First-principles data

[r²SCAN+rVV10] InAl4Sb5 (Imm2), (152) surface: surface energy per unit area = 0.7 J m-2
[r2SCAN meta-GGA] Gd2Zr2O7 (Fd-3m), (111) surface (remark: may be polar): surface energy per unit area = 1.5 J m-2
[r2SCAN meta-GGA] cubic Ba₂As₇I (2 1 0) (P2₁3): surface energy per unit area = 0.3 J m-2
[r²SCAN+rVV10] ZnAu2SnS4 (I-4), (101) surface: surface energy per unit area = 0.3 J m-2